DFT results

* CsK₃Mg₄F₁₂ (Cmcm): HSE calculated direct band gap 8.71 eV
* Sm₃Y₂Pt₂Pb (I4̄2m), species: H2 O2: r²SCAN energy liberated on incorporation of H₂ 2.09 eV per molecule, gravimetric H₂ uptake in the first step 0.22 %, energy liberated on incorporation of O₂ 12.49 eV per molecule, gravimetric O₂ uptake in the first step 2.6 %
* NaYMnWO₆ (P2₁): HSE calculated Eg 3.55 eV
* MnCoNi₃Pt₄ (Cm): r²SCAN shear modulus G 80 GPa, Young modulus 212 GPa
* Fe₈B₂Sb (P422): r²SCAN crystal density 7.50 g/cc, formation energy ΔEcp relative to the most competing phases 174 meV atom⁻¹, E_coh 4.71 eV/atom, density of states at the Fermi level 0.52 per eV per atom
* ScTiCo2Si2 (P21/m): r²SCAN magnetic moment 0.01 μ_B/atom
* Be₃ZnGa₄As₄Te₄ (P222₁), (110) slab: r²SCAN+rVV10 E_vac − E_VBM 5.25 eV
* Zn2Sc3In5Sn2O18 (P-1): r²SCAN mean atomic volume 12.5 Å³/atom
* Ca₃Al₂Sn₂SiO₁₂ (I4₁/acd), no spin: r²SCAN formation energy per atom -2.93 eV/atom
* LiB₂₆N₂₆ (P1̄): r²SCAN+D4 formation energy per atom -1.35 eV/atom
* KCuP₂S₆ (I4/mcm): r²SCAN mean atomic volume 24.5 Å³/atom
* Sr₁₁Sb₄Te₅ (Cc): r²SCAN+rVV10 formation energy per atom -1.61 eV/atom